{"compound": "Si(100)-(2×1), with one H on each dimer atom", "system": "Cl atom (in Cl3Si; bonded to Si; one of 3 alike) of the adsorbed product of the step Si-H* + SiCl4 → Si-SiCl3* + HCl, coverage 0.85 per nm²", "method": "HSE06 ΔSCF on r2SCAN+rVV10 geometries", "remark": "its lab check passed, but had no case like this; the product may have lower forms", "Cl 2p3/2 core-level binding energy (CLBE, from the surface's pre-adsorption vacuum level, aligned to one measured peak) [eV]": 204.46}